Simulation summary

[r2SCAN] CrIr2Rh (space group Ama2), (100) surface, 8.5 Å film: net spin moment = 0.43 μ_B/atom
[PBEsol] CrMoFe8Rh2 (space group P-4m2) (remark: doubtful): net spin moment = 0.93 μ_B/atom